Formula & Space group & Theory & Remark & Net magnetic moment [μB/atom] \\
\hline
PtNiFe$_2$ & P4/mmm, tetragonal & DFT (PBE) & - & 1.65 \\
CuSi$_2$O$_5$ & Ama2, orthorhombic & r2SCAN+D4 & the magnetic order is undecided & 0.12 \\
Rh$_3$Hf$_2$Si$_2$ & Pbam, orthorhombic & DFT (PBE) & - & 0.00 \\
ordered SrSb$_{0.5}$As$_{0.5}$ & P31m, trigonal & r2SCAN meta-GGA & - & 0.00 \\
LiMnVF6 & P42nm & r2SCAN meta-GGA & - & 0.00 \\
Sc$_2$Mn$_2$K$_3$F$_{13}$ & I4/mmm, tetragonal & r2SCAN+U & - & 0.00 \\
Mn$_3$CP & I4/mcm, tetragonal & r2SCAN meta-GGA & - & 0.29 \\
osmium(VI) oxide (OsO$_3$) & Fd$\bar{3}$m, cubic & r2SCAN meta-GGA & - & 0.00 \\
KNaMoO4 & P1 & r2SCAN meta-GGA & - & 0.00 \\
PbTlSbO$_3$ & P$\bar{1}$, triclinic & r2SCAN+rVV10 & - & 0.00 \\
Ti$_3$O$_2$ & Cmmm, orthorhombic & DFT (PBE) & - & 0.00 \\
Au$_9$Rb$_4$ & R$\bar{3}$m, rhombohedral & r2SCAN meta-GGA & - & 0.00 \\
KZn4As3 & P4/mmm & r2SCAN+rVV10 & - & 0.00 \\
U$_2$Se$_4$S & P4$_2$/nmc, tetragonal & r2SCAN meta-GGA & the magnetic order is undecided & 0.00 \\
BiTlMg & Cmcm, orthorhombic & r2SCAN+rVV10 & - & 0.00 \\
sodium bismuth disulfide (NaBiS$_2$) & R$\bar{3}$m, rhombohedral & r2SCAN meta-GGA & - & 0.00 \\
RhCoBi$_2$O$_6$ & C2/m, monoclinic & r2SCAN meta-GGA & - & 0.00 \\
Mn$_3$MoB$_4$ & Pmm2, orthorhombic & r2SCAN meta-GGA & - & 0.87 \\
Ga$_2$Pt$_3$Sr & P6/mmm, hexagonal & r2SCAN meta-GGA & - & 0.00 \\
Sn$_2$Ir$_2$Ce & P4/nmm, tetragonal & r2SCAN meta-GGA & - & 0.00 \\
TaAlEu$_2$O$_6$ & R$\bar{3}$, rhombohedral & DFT (PBE) & - & 1.40 \\
elpasolite ErNaCs$_2$F$_6$ & - & r2SCAN0 & 4f moments left out & 0.00 \\
Ti2Al5Si & P4/mmm & DFT (PBE) & - & 0.00 \\
matlockite-type lanthanum oxide chloride & - & r2SCAN+D4 & - & 0.00 \\